Calculated properties

| Crystal | Space group | Functional | Remark | Result |
|---|---|---|---|---|
| Ga2InAsS3 | No. 8 | LDA | doubtful | harmonic mean of the directional hole effective masses 0.625 m_e |
| PbGeO4 | No. 14 | r2SCAN | doubtful: the gap is so narrow that the bands may be inverted | harmonic mean of the directional hole effective masses 1.928 m_e |
| Cs2MgI4 | No. 139 | HSE06 | - | harmonic mean of the directional hole effective masses 0.903 m_e |
| InAlBAs3 | Pmn21 | TASK | - | harmonic mean of the directional hole effective masses 0.173 m_e |
| Pb2Sn2CdTe5 | P3m1 | HLE17 | - | harmonic mean of the directional hole effective masses 0.837 m_e |
| FrMnCl3 | No. 194 | r2SCAN | not the ground state; doubtful | harmonic mean of the directional hole effective masses 1.953 m_e |
| Bi2S2Se | No. 71 | PBEsol | - | harmonic mean of the directional hole effective masses 0.222 m_e; Voigt–Reuss–Hill shear modulus 13.01 GPa; VRH Young's modulus 35.23 GPa; polycrystalline Poisson's ratio ν (Hill average) 0.354; longitudinal wave velocity of the polycrystalline aggregate 3.015 km s⁻¹ |
| Hf2Pt2GeSn | No. 160 | r2SCAN+D3(BJ)-ATM | - | harmonic mean of the directional hole effective masses 0.352 m_e |
| Cs2AlF5 | No. 123 | PBEsol | - | harmonic mean of the directional hole effective masses 3.979 m_e; Voigt–Reuss–Hill shear modulus 15.56 GPa; VRH Young's modulus 39.26 GPa; elastic modulus C11 48.38 GPa; elastic modulus C12 5.73 GPa |
| SrPdO3 | No. 182 | SCAN+rVV10 | - | harmonic mean of the directional hole effective masses 2.590 m_e |
| KNaIn2I2Br2 | No. 10 | r2SCAN | - | harmonic mean of the directional hole effective masses 0.839 m_e; ω_max(Γ) of the simulation cell 148.0 cm^-1 |
| Mg2CdZnSeS3 | No. 6 | r2SCAN+D3(BJ)-ATM | - | harmonic mean of the directional hole effective masses 0.538 m_e |
| Mg3Hf3Ir3InGa2 | No. 44 | r2SCAN | doubtful | harmonic mean of the directional hole effective masses 0.559 m_e |
| BaMgPt2O6 | No. 38 | PBEsol | doubtful | harmonic mean of the directional hole effective masses 2.010 m_e |
| KInO2 | No. 194 | PBEsol | doubtful | harmonic mean of the directional hole effective masses 1.679 m_e |
| Sr3Lu2Ag2O5Se2 | I4/mmm | TASK | - | harmonic mean of the directional hole effective masses 0.944 m_e |
| Al3P2As | No. 119 | SCAN+rVV10 | - | harmonic mean of the directional hole effective masses 0.328 m_e |
| B4N3P | No. 8 | AM05 | - | harmonic mean of the directional hole effective masses 0.315 m_e |
| RbKAu4P2 | I-4 | LDA | - | harmonic mean of the directional hole effective masses 0.164 m_e |
| MgCd3SeTe3 | No. 8 | AM05 | - | harmonic mean of the directional hole effective masses 0.271 m_e |
| MgAs2 | I4122 | PBEsol | - | harmonic mean of the directional hole effective masses 0.244 m_e; Voigt–Reuss–Hill shear modulus 16.29 GPa; VRH Young's modulus 43.13 GPa; elastic modulus C11 46.00 GPa; elastic modulus C12 37.00 GPa; elastic modulus C13 31.27 GPa |
| Be3Zn3S2Se4 | No. 8 | PBEsol | - | harmonic mean of the directional hole effective masses 0.448 m_e; Voigt–Reuss–Hill shear modulus 39.13 GPa; VRH Young's modulus 99.99 GPa; polycrystalline Poisson's ratio ν (Hill average) 0.278; longitudinal wave velocity of the polycrystalline aggregate 5.310 km s⁻¹ |
| NaLi3Sr2O4 | No. 8 | PBEsol | doubtful | harmonic mean of the directional hole effective masses 1.664 m_e |
| AlNbO4 | No. 18 | revTPSS | - | harmonic mean of the directional hole effective masses 1.482 m_e |